amorphous Ga2O3, Ga atom (bonded to 5 O; 3.41 Å from the defect) at an O vacancy (charge +2; the missing O was bonded to 3 Ga; nearest metals Ga at 1.6 Å, Ga at 2.1 Å, Ga at 2.2 Å, Ga at 3.1 Å and Ga at 3.3 Å)
functional: r²SCAN
remark: not checked against measurements; a learned potential made the glass; includes a lasting rearrangement of the glass; without the cell's charged background, about 0.2 eV higher per unit of positive charge; with the core hole its sign may differ
ΔE_B(Ga 1s, initial state) with respect to the pristine-film Ga average: -0.06 eV
change in the atom's initial-state Ga 1s binding energy on introducing the defect: -0.20 eV

Si(111), with one Cl on each top Si atom, etch step (*Si)2SiCl2 → the surface without it + SiCl2(g) (SiCl2 leaving; once the site has reacted with 1 Cl2), 1.15 nm² cell
functional: r2SCAN+rVV10
remark: this method missed its lab check on desorption; an adsorbed atom starts beneath the surface; includes the strain of a crowded layer; other bonds change too
desorption energy (E_des) of the gas-phase product: 0.12 eV

an adlayer of PtCp on Pt(111), 1.69 nm² cell
functional: r2SCAN+rVV10//rev-vdW-DF2
remark: not checked against measurements
ΔE_f per adsorbate at 0.6 nm^-2 vs. Pt(s), CH4(g), H2(g), mean: 5.54 eV
ΔE_f per adsorbate at 1.2 nm^-2 vs. Pt(s), CH4(g), H2(g), mean: 5.67 eV
ΔE_f per adsorbate at 2.4 nm^-2 vs. Pt(s), CH4(g), H2(g), mean: 5.68 eV
ΔE_f per adsorbate at 3.5 nm^-2 vs. Pt(s), CH4(g), H2(g), mean: 5.92 eV
ΔE_f per adsorbate at 4.1 nm^-2 vs. Pt(s), CH4(g), H2(g), mean: 6.05 eV
ΔE_f per adsorbate at 4.7 nm^-2 vs. Pt(s), CH4(g), H2(g), mean: 6.19 eV

an interstitial O2 molecule in amorphous In-Ga oxide (In:Ga = 2:1), at a site beside a void where it rests at charge 0 as a triplet O2 molecule, with O bonded to In at 2.33 Å, In at 2.52 Å, and O bonded to In at 2.64 Å, In at 2.65 Å
functional: DD-PBE0
remark: a learned potential made the glass; not checked against measurements, and a related check on crystals missed; one site in one model
trap depth E_c − E_t (−/2−): 1.16 eV